Calculated properties

crystal; system; theory; remark; result
(CH3)3CNH2* → (CH3)3CNH* + H* on Mo(110) already carrying 5.3 × 10¹⁴ I adatoms/cm²; slab area 1.12 × 10⁻¹⁴ cm² per cell; RPBE//rev-vdW-DF2; "the layer rearranges into a higher form than its reference, and a lower one may exist; the reactant is unbound in this method, so this means little"; E_TS − E_IS, with the adsorbed reactant as initial state 1.15 eV
reaction C6H6* → cyclo[CCHCHCHCHCH]* + H* on Ru/Si-terminated CsCl-type RuSi(110) precovered with 14.4 Si per nm²; slab area 0.97 × 10⁻¹⁴ cm² per cell; RPBE//rev-vdW-DF2; the reactant is unbound in this method, so this means little; E_TS − E_IS, with the adsorbed reactant as initial state 1.32 eV
reaction SiH3N(CH3)2* → N(CH3)2* + SiH3* on Ni-terminated δ-Ni2Si(100) (axes b < a < c) precovered with 13.4 Si per nm²; slab area 1.05 × 10⁻¹⁴ cm² per cell; r²SCAN+rVV10//rev-vdW-DF2; "the same calculation in rev-vdW-DF2 missed its lab check on clean surfaces' barriers; the surface itself rearranges"; "E_TS − E_IS, with the adsorbed reactant as initial state 0.53 eV; transition-state energy relative to the gas-phase reactant -0.76 eV"
elementary step Ir(CH2CHCH2)3* → Ir(CH2CHCH2)2* + CH2CHCH2* on Ir(111) at an O precoverage of 5.0 nm⁻²; slab area 1.61 × 10⁻¹⁴ cm² per cell; r²SCAN+rVV10//rev-vdW-DF2; "the same calculation in rev-vdW-DF2 missed its lab check on clean surfaces' barriers; DFT didn't follow the whole path"; E_TS − E_IS, with the adsorbed reactant as initial state 0.17 eV
reaction SiH3CH3* → SiH2CH3* + H* on Si-terminated NiSi2(111) precovered with 5.2 CH3 per nm²; slab area 1.15 × 10⁻¹⁴ cm² per cell; rev-vdW-DF2; this method missed its lab check on clean surfaces' barriers; "E_TS − E_IS, with the adsorbed reactant as initial state 0.88 eV; reverse reaction barrier with respect to separately adsorbed products 1.34 eV; transition-state energy relative to the gas-phase reactant 0.61 eV; ΔΔE_TS (covered − clean, each vs. gas phase) 0.15 eV"
reaction AlH* → Al* + H* on Al/Cu-terminated θ-CuAl2(101); -; optB88-vdW//rev-vdW-DF2; the same calculation in rev-vdW-DF2 missed its lab check; E_TS − E_IS, with the adsorbed reactant as initial state 0.29 eV
reaction Hf(N(CH3)2)3(NH2)(Cp)* → Hf(N(CH3)2)2(NH2)(Cp)* + N(CH3)2* on Hf/N-terminated HfN(100); -; optB88-vdW//rev-vdW-DF2; the same calculation in rev-vdW-DF2 missed its lab check; E_TS − E_IS, with the adsorbed reactant as initial state 0.48 eV
the reaction Ru(C2H5)Cp(CO)2* → Ru(C2H5)(CO)2* + (Cp)* on Ru(0001) precovered with 3.8 NH per nm²; 1.59 nm² cell; optB88-vdW//rev-vdW-DF2; "the same calculation in rev-vdW-DF2 missed its lab check on clean surfaces' barriers; DFT didn't follow the whole path"; "E_TS − E_IS, with the adsorbed reactant as initial state 0.70 eV; transition-state energy relative to the gas-phase reactant -1.54 eV"
surface reaction Rh(acac)(CO)2* → Rh(CH3C(O)CHC(CH2)O)(CO)2* + H* on the Rh(211) surface carrying 4.5 preadsorbed Si per square nanometre; 1.78 nm² cell, acac: acetylacetonate; rev-vdW-DF2; this method missed its lab check on clean surfaces' barriers; "E_TS − E_IS, with the adsorbed reactant as initial state 0.63 eV; transition-state energy relative to the gas-phase reactant -2.95 eV; ΔΔE_TS (covered − clean, each vs. gas phase) 0.65 eV"
reaction Al(MeCp)(CH3)* → Al(MeCp)* + CH3* on Al-terminated D023-ZrAl3(110); -; r²SCAN+rVV10//rev-vdW-DF2; the same calculation in rev-vdW-DF2 missed its lab check; E_TS − E_IS, with the adsorbed reactant as initial state 0.10 eV
the reaction SiHCH2CHCH2* → CH2CHCH2* + SiH* on Co/Si-terminated CoSi2(110); -; rev-vdW-DF2; "this method missed its lab check; the surface itself rearranges"; E_TS − E_IS, with the adsorbed reactant as initial state 1.14 eV
the reaction Zr(CH2)(CH3)Cp2* → Zr(CH3)Cp2* + CH2* on Si-terminated ZrSi2(021) (axes c < a < b); -; optB88-vdW//rev-vdW-DF2; the same calculation in rev-vdW-DF2 missed its lab check; E_TS − E_IS, with the adsorbed reactant as initial state 0.46 eV
surface decomposition of Al(CH2CHCH2)Cl* to Al(CH2CHCH2)* + Cl* on the Al termination of NiAl(100); -; rev-vdW-DF2; this method missed its lab check; E_TS − E_IS, with the adsorbed reactant as initial state 0.27 eV
the reaction Ir(CO)2* → Ir(CO)* + CO* on Si-terminated IrSi(011) (axes b < a < c) precovered with 15.3 Si per nm²; 1.57 nm² cell; rev-vdW-DF2; "this method missed its lab check on clean surfaces' barriers; the surface itself rearranges; the layer rearranges into a lower form than its reference; an adsorbed state may be short-lived; the barrier may be too high, as the path starts above the reactants' lowest state; the layer is metastable"; "E_TS − E_IS, with the adsorbed reactant as initial state 0.93 eV; reverse reaction barrier with respect to separately adsorbed products 0.72 eV"
Al(CH3)3(a) → Al(CH3)2(a) + CH3(a) on the platinum (111) surface; -; r²SCAN+rVV10//rev-vdW-DF2; "the same calculation in rev-vdW-DF2 missed its lab check; a bond is so stretched that an adsorbate may be little more than its pieces; a reactant or product has no intact minimum; further bonds break past the saddle"; E_TS − E_IS, with the adsorbed reactant as initial state 0.07 eV
the reaction Al(C2H5)2Cl* → Al(C2H5)Cl* + C2H5* on Al/Ru-terminated RuAl(110); -; RPBE//rev-vdW-DF2; -; "E_TS − E_IS, with the adsorbed reactant as initial state 0.11 eV; transition-state energy relative to the gas-phase reactant -0.64 eV"